First-principles data

With r2SCAN+rVV10, we obtain for Sc$_{4}$ZrFe$_{5}$ (space group No. 123) (at p = 6 GPa) (remark: doubtful) a cell volume per atom of 15.8 Å³ per atom.